Calculated properties

amorphous InZnO_x (In/Zn = 1/3), O atom (bonded to 1 In and 3 Zn; 3.15 Å from the defect) at an O vacancy holding one H (charge +1; as H on metal; the missing O was bonded to 1 In and 3 Zn; nearest metals Zn at 1.9 Å, Zn at 1.9 Å, Zn at 2.5 Å, In at 2.7 Å and In at 3.3 Å) / DFT (r2SCAN) (remark: such values missed their lab check; a learned potential made the glass; the structure isn't a minimum in HSE06) / oxygen-17 quadrupolar coupling C_Q -3.00 MHz / electric field gradient asymmetry parameter 0.36
amorphous Ga2O3, O atom (bonded to 3 Ga; 2.16 Å from the defect) at interstitial H (charge +1; as a hydroxyl; nearest metals Ga at 2.3 Å, Ga at 2.6 Å, Ga at 2.7 Å, Ga at 2.8 Å and Ga at 2.9 Å) / DFT (r2SCAN) (remark: such values missed their lab check; a learned potential made the glass; includes a lasting rearrangement of the glass) / oxygen-17 quadrupolar coupling C_Q 5.14 MHz / electric field gradient asymmetry parameter 0.07
amorphous oxide with a metal composition of In:Ga:Zn = 1:3:6, O atom (bonded to 4 Zn; 3.78 Å from the defect) at interstitial H (charge +1; as a hydroxyl; nearest metals Zn at 2.4 Å, Zn at 2.5 Å, Zn at 2.7 Å, Ga at 2.9 Å and In at 2.9 Å) / DFT (r2SCAN) (remark: such values missed their lab check; a learned potential made the glass) / oxygen-17 quadrupolar coupling C_Q 1.61 MHz / electric field gradient asymmetry parameter 0.28
amorphous InGaZnO4 of low density (4.75 g/cm³), O atom (bonded to 1 In and 2 Ga at 1.83 to 2.22 Å), defect-free, quenched sample 7 / LAK on r²SCAN geometries (remark: such values missed their lab check; a learned potential made the glass) / oxygen-17 quadrupolar coupling C_Q 3.44 MHz
amorphous oxide with a metal composition of In:Ga:Zn = 3:1:2, O atom (bonded to 2 In and 1 Ga at 1.90 to 2.20 Å), defect-free, quenched sample 6 / HSE06 on r²SCAN geometries (remark: such values missed their lab check; a learned potential made the glass) / oxygen-17 quadrupolar coupling C_Q -4.30 MHz
amorphous oxide with a metal composition of In:Ga:Zn = 2:1:1, O atom (bonded to 4 In; 3.02 Å from the defect) at interstitial H (charge +1; as a hydroxyl; nearest metals In at 2.6 Å, Ga at 2.6 Å, In at 2.6 Å, Ga at 2.6 Å and In at 2.9 Å) / HSE06 on r²SCAN geometries (remark: such values missed their lab check; a learned potential made the glass; includes a lasting rearrangement of the glass) / oxygen-17 quadrupolar coupling C_Q -2.80 MHz
amorphous In-Ga-Zn oxide (In:Ga:Zn = 5:1:3), O atom (bonded to 3 In and 1 Zn at 2.03 to 2.34 Å), defect-free, quenched sample 4 / r²SCAN with semicore states (remark: such values missed their lab check; a learned potential made the glass; the sign means little, as η is near 1) / oxygen-17 quadrupolar coupling C_Q -1.40 MHz
amorphous In2O3, O atom (neighbours In at 2.03 Å (which has 5 O), In at 2.21 Å (5 O), In at 2.29 Å (6 O), In at 2.29 Å (6 O); 2.66 Å from the defect) at an O vacancy holding one H (charge +1; as H on metal; the missing O was bonded to 4 In; nearest metals In at 1.9 Å, In at 2.2 Å, In at 2.3 Å, In at 2.5 Å and In at 3.7 Å) / DFT (r2SCAN) (remark: such values missed their lab check; a learned potential made the glass) / oxygen-17 quadrupolar coupling C_Q 3.06 MHz / electric field gradient asymmetry parameter 0.49
amorphous oxide with a metal composition of In:Ga:Zn = 5:1:6, O atom (bonded to 1 In and 3 Zn; 3.79 Å from the defect) at interstitial H (charge -1; as H on metal; nearest metals Zn at 1.6 Å, Zn at 1.7 Å, In at 2.7 Å, In at 3.4 Å and Ga at 3.6 Å) / LAK on r²SCAN geometries (remark: such values missed their lab check; a learned potential made the glass; usually not the lowest form at this charge; includes a lasting rearrangement of the glass) / oxygen-17 quadrupolar coupling C_Q -1.67 MHz
amorphous oxide with a metal composition of In:Ga:Zn = 4:2:3, O atom (bonded to 1 In and 3 Zn; 2.46 Å from the defect) at an O vacancy holding two H (charge +2; as one H on metal and a hydroxyl; the missing O was bonded to 3 In; nearest metals In at 2.1 Å, In at 2.5 Å, Zn at 2.8 Å, In at 2.9 Å and Zn at 3.4 Å) / DFT (r2SCAN) (remark: such values missed their lab check; a learned potential made the glass) / oxygen-17 quadrupolar coupling C_Q 3.49 MHz / electric field gradient asymmetry parameter 0.89
amorphous GaZnO_x (Ga/Zn = 1/1), O atom (bonded to 1 Ga and 2 Zn; 3.88 Å from the defect) at an O vacancy holding two H (charge +2; as one H on metal and a hydroxyl; the missing O was bonded to 2 Ga and 1 Zn; nearest metals Ga at 1.7 Å, Ga at 2.1 Å, Zn at 2.2 Å, Zn at 3.3 Å and Zn at 3.5 Å) / HSE06 on r²SCAN geometries (remark: such values missed their lab check; a learned potential made the glass; the sign means little, as η is near 1) / oxygen-17 quadrupolar coupling C_Q 4.11 MHz
amorphous InGaO_x (In/Ga = 1/1), O atom (bonded to 1 In and 2 Ga at 1.83 to 2.16 Å), defect-free, quenched sample 4 / HSE06 on r²SCAN geometries (remark: such values missed their lab check; a learned potential made the glass) / oxygen-17 quadrupolar coupling C_Q 6.05 MHz
amorphous In-Ga-Zn oxide (In:Ga:Zn = 1:1:2), O atom (bonded to 1 In, 1 Ga and 2 Zn; 3.70 Å from the defect) at interstitial H (charge +1; as a hydroxyl; nearest metals Ga at 2.4 Å, Zn at 2.6 Å, Zn at 2.8 Å, Ga at 2.8 Å and In at 3.0 Å) / LAK on r²SCAN geometries (remark: such values missed their lab check; a learned potential made the glass) / oxygen-17 quadrupolar coupling C_Q 3.99 MHz
amorphous oxide with a metal composition of In:Ga:Zn = 10:1:1, O atom (bonded to 3 In; 3.88 Å from the defect) at interstitial H (charge -1; as H on metal; nearest metals In at 1.9 Å, In at 1.9 Å, In at 2.4 Å, Zn at 2.7 Å and In at 3.0 Å) / DFT (r2SCAN) (remark: such values missed their lab check; a learned potential made the glass; usually not the lowest form at this charge) / oxygen-17 quadrupolar coupling C_Q 6.06 MHz / electric field gradient asymmetry parameter 0.18
amorphous In-Ga-Zn oxide (In:Ga:Zn = 2:2:1), O atom (bonded to 2 In and 1 Ga; 2.95 Å from the defect) at interstitial H (charge -1; as H on metal; nearest metals Ga at 1.7 Å, Zn at 1.7 Å, In at 3.0 Å, Ga at 3.0 Å and In at 3.2 Å) / LAK on r²SCAN geometries (remark: such values missed their lab check; a learned potential made the glass; usually not the lowest form at this charge; includes a lasting rearrangement of the glass) / oxygen-17 quadrupolar coupling C_Q 4.87 MHz
amorphous InGaO_x (In/Ga = 2/1), O atom (bonded to 2 In and 1 Ga; to 3 In without the defect; 2.41 Å from the defect) at an O vacancy holding two H (charge 0; as two H on metals; the missing O was bonded to 4 In; nearest metals In at 2.1 Å, In at 2.2 Å, In at 2.6 Å, In at 2.6 Å and In at 3.5 Å) / HSE06 on r²SCAN geometries (remark: such values missed their lab check; a learned potential made the glass) / oxygen-17 quadrupolar coupling C_Q 6.79 MHz